We ran r2SCAN on Tutton salt K2Mg(SeO4)2·6H2O and found that its bulk modulus is 26 GPa.